First-principles data

crystal, symmetry, system, method, result
AgMnO2, Cmcm, "+3% biaxial strain in the (001) plane, other dimensions held", MACE-MPA-0 (machine-learned potential), energy relative to the unstrained structure 14.81 meV atom⁻¹; direction-averaged in-plane stress σip (positive for tension) 5.506 GPa
ScInGa2O6, "R3, rhombohedral", "+2% [1-100] uniaxial strain, lateral dimensions fixed", PBEsol, energy relative to the unstrained structure 3.902 meV atom⁻¹; uniaxial normal stress (compression negative) 6.132 GPa
TiSnS4, -, "nanosheet, biaxially strained in plane by +2.4%", PET-MAD-S 1.6 (machine-learned potential), energy relative to the unstrained structure 11.72 meV atom⁻¹; average in-plane stress (tensile positive) 2.046 N/m
Hf3SiNb2N6, P-3m1, "+1.5% uniaxial strain along [11-20], other dimensions held", PET-OMat-S (machine-learned potential), energy relative to the unstrained structure 2.460 meV atom⁻¹; uniaxial normal stress (compression negative) 4.643 GPa